## tetragonal Cd1 Te6 Zn5 (P-4m2)
Stillinger-Weber (force field) results
volume: 29.3 Å³/atom

## rhombohedral ordered MgS0.5Te0.5 (R3m), +4.5% [1-100]/[0001] shear strain
DFT (r2SCAN) results
remark: without LO-TO splitting
top optical phonon: 373 cm-1